AM05 gives the hafnium zirconium niobium nitride HfZrNbN$_3$ (space group P$\bar{3}$m1, #164) a N(E) within ~0.4 eV of E$_F$ of 0.392 states/eV per atom. PET-OMat-S (machine-learned potential) predicts that SnSi$_4$C$_5$ (space group I$\bar{4}$m2, #119) has a formation energy per atom of 0.01 eV atom⁻¹.